{"compound": "Cs2NbI6", "space_group": "Fm-3m", "system": "+2.4% biaxial strain in the (110) plane, other dimensions held", "method": "DFT (r2SCAN)", "mean nearest-neighbour distance [Å]": 3.106, "shortest Cs–neighbor distance in the first coordination shell [Å]": 4.125, "distance from cesium to the furthest atom in its first coordination sphere [Å]": 4.222}